Calculations on the reaction H2O(g) → OH* + H* (dissociative adsorption) at the two atoms of one dimer (bare Si and bare Si) on (2×1)-reconstructed Si(001) slab with the remaining surface sites capped by Cl atoms (lateral cell size 2.36 nm²) with rev-vdW-DF2//r2SCAN+rVV10 (remark: r2SCAN+rVV10 missed its lab check on barriers) yield an activation energy E$_{a}$ measured from the adsorbed state of 0.48 eV, an energy of the activated complex with the isolated reactants taken as zero of -0.67 eV and an activation barrier for the reverse reaction of 1.97 eV.
Calculations on the etch step (*Ge)2(*GeH)SiF + HF(g) → (*Ge)(*GeH)SiF2 + *GeH (HF breaking the Si-Ge back bond) on Si0.5Ge0.5(100)-(2×1), with one H on each dimer atom (at the Si that starts bonded to F at 1.61, Ge at 2.38, Ge at 2.39 and Ge at 2.45 Å, whose 2.39 Å bond breaks, 1.22 nm² cell) with r2SCAN+rVV10 (remark: this method missed its lab check on barriers; one random arrangement of the alloy) yield an E$_{a}$ (from the adsorbed state) of 1.47 eV, a transition-state energy minus the sum of the isolated reactant energies of 1.09 eV and a reverse barrier height of 1.92 eV.
Calculations on the etch step HCl(g) → Cl (on 1 Si) + H (on 1 N) (HCl splitting its H-Cl bond, starting over Si and N) on pristine β-Si$_{3}$N$_{4}$(10$\bar{1}$0) (1.32 nm² slab model) with r2SCAN+rVV10 (remark: not checked against measurements; a barrierless path may exist) yield an E$_{a}$ (from the adsorbed state) of 0.12 eV and a transition-state energy minus the sum of the isolated reactant energies of -0.54 eV.
Calculations on the reaction O-SiMe3* + SiH2(NEt2)2 → O-SiH2(NEt2)* + SiMe3(NEt2) (inhibitor's displacement; following O-H* + SiMe3(NMe2) → O-SiMe3* + HNMe2; the grafted Si is bonded to one O of the surface) on α-cristobalite SiO$_{2}$(101) with 4.9 single Si-OH groups per nm² (lateral cell area of 1.63 nm²) with ωB97M-V//r2SCAN+rVV10 (remark: not checked against measurements; a higher saddle may lie on the way) yield an E$_{a}$ from the adsorbed state of 2.26 eV, a ΔE‡ measured from the infinitely separated reactants of 1.20 eV, a reverse activation energy from the adsorbed products of 1.83 eV and an overall kinetic barrier for reaction and desorption (largest cumulative climb between any state and a later one) of 2.26 eV.
Calculations on the reaction SiH3Me → SiH2Me* + H* (SiH3Me = methylsilane) on bare Ge(100), with buckled dimers (p(2×2)) (1.28 nm² cell) with HSE06-D3(BJ)//r2SCAN+rVV10 (remark: r2SCAN+rVV10 missed its lab check on barriers; a lower path may exist) yield an activation barrier relative to the adsorbed state of 0.71 eV and a transition-state level, with the zero of energy at the separated reactants of 0.08 eV.
Calculations on the reaction O-H* + AlMe2(OiPr) → O-AlMe(OiPr)* + CH4 (first ligand exchange) on hydroxylated monoclinic HfO2(001), with 7.6 bridging OH per nm² (lateral cell size 1.06 nm²) with RPBE//r2SCAN+rVV10 (remark: r2SCAN+rVV10 missed its lab check on barriers) yield an activation energy E$_{a}$ measured from the adsorbed state of 0.60 eV, an energy of the activated complex with the isolated reactants taken as zero of -0.13 eV and a reverse activation energy relative to the adsorbed products of 1.14 eV.
With r2SCAN+rVV10, we obtain for the reaction H2O(g) → OH* + H* (dissociative adsorption; OH goes to the Ga rest atom and H to the Ga adatom) at an adatom and the nearest rest atom (bare Ga and bare Ga) on clean GaN(0001)-(2×2) surface with Ga adatoms (lateral cell area of 1.05 nm²) (remark: this method missed its lab check on barriers) an E$_{a}$ from the adsorbed state of 0.65 eV, a ΔE‡ measured from the infinitely separated reactants of -0.74 eV and an activation energy of the reverse reaction of 1.01 eV.
With HSE06-D3(BJ)//r2SCAN+rVV10, we obtain for the etch step (*C)3SiH + H2O(g) → (*C)3Si(OH) + H2(g) (H2O replacing H) on 4H-SiC(0001) with a monolayer of H (one on each outermost Si atom) (0.98 nm² slab model) (remark: r2SCAN+rVV10 missed its lab check on barriers; on the hexagonally stacked one of this polytype's two terraces) an E$_{a}$ (from the adsorbed state) of 1.66 eV, a transition-state energy minus the sum of the isolated reactant energies of 1.54 eV and a reverse activation energy relative to the adsorbed products of 2.41 eV.
Calculations on the reaction HfCp2Me2 → Hf(C5H5)2Me* + Me* (HfCp2Me2 = bis(cyclopentadienyl)dimethylhafnium) on clean TiN(100) (slab cell with a surface area of 1.16 nm²) with rev-vdW-DF2//r2SCAN+rVV10 (remark: r2SCAN+rVV10 missed its lab check on barriers) yield an activation barrier relative to the adsorbed state of 1.09 eV and a transition-state level, with the zero of energy at the separated reactants of 0.29 eV.
Calculations on the reaction O-H* + HfCl4 → O-HfCl3* + HCl (first ligand exchange) on hydroxylated bixbyite Y2O3(111), with 3.1 bridging OH per nm² (1.94 nm² cell) with rev-vdW-DF2//r2SCAN+rVV10 (remark: r2SCAN+rVV10 missed its lab check on barriers; a barrierless path may exist; a lower path may exist; the saddle may be that of another motion) yield an E$_{a}$ from the adsorbed state of 1.44 eV and a ΔE‡ measured from the infinitely separated reactants of -1.68 eV.
With rev-vdW-DF2//r2SCAN+rVV10, we obtain for the etch step *NbO + *Cl → NbOCl(g) (the Nb is an adatom, and takes Cl from the terrace) on Cl-covered Nb(110) (4.9 Cl atoms per nm² on the terrace) (A = 1.23 nm² per surface cell) (remark: not checked against measurements; its electronic state is in doubt; the saddle may be that of another motion) an E$_{a}$ of 0.35 eV and a reverse activation energy from the adsorbed products of 0.53 eV.